Computed values

Task: estimate the DFT (r2SCAN) result for titanium niobium indium carbide (Ti3NbIn2C2) (P3m1, no. 156).
Answer: mean interband ε″ (800–2500 nm) 32

Task: estimate the DFT (r2SCAN) result for intermetallic Hf2NiPd (C2/m, no. 12).
Answer: reflectance at a wavelength of 450 nm 47 %, reflectance at a wavelength of 550 nm 50 %, reflectance at a wavelength of 633 nm 54 % and reflectance at a wavelength of 650 nm 54 %